compound; symmetry; case; method; E_strained − E_unstrained [meV/atom]; σ (uniaxial, tension positive) [GPa]
CdHgSTe; P3m1; +1% uniaxial strain along [0001]; PBEsol+D3; 0.502; 0.550